Simulation summary

PBEsol ΔSCF on r2SCAN+rVV10 geometries predicts that a surface Zr atom (bonded to 6 O; 1.2 Å below the adsorbate-free surface's top heavy atom) beside the adsorbed product of the step O-H* + (O)2Zr(C5H5)(NMe2)* → (O)3Zr(C5H5)* + HNMe2 (earlier: ZrCp(NMe2)3 binds at O-H and loses NMe2 as HNMe2, then the grafted group loses NMe2 as HNMe2 to another O-H) on hydroxylated monoclinic ZrO2(-111), with 4.5 bridging OH per nm² (coverage 0.75 per nm²) (remark: its lab check passed, but had no case like this; the product may have lower forms; less sure for a transition metal in a compound) has a ΔBE(Zr 3d5/2) vs. the substrate peak of 0.51 eV.